| compound | system | theory | remark | Bader charge of the attacked Si [e] | Bader charge of the leaving C [e] | Bader charge of the molecule's O [e] | Bader charge of the transferred H [e] |
|---|---|---|---|---|---|---|---|
| amorphous SiC:H with a hydrogen content of 42 at.% (simulation cell Si₄₀C₄₄H₆₀) | reaction Si-CH3 + CH3OH → Si-OCH3 + CH4 of one molecule with one Si-CH3 bond, at one 1.87 Å bond picked for a low transition state, with the attacked Si bonded to 1 H and 3 C, and the leaving C to 3 H and 1 Si at angles of 107°, 112° and 114° to the bond, with the molecule beside it, before it reacts | r2SCAN+rVV10 | the glass is a bond-switching model | 2.70 | -0.75 | -1.18 | 0.60 |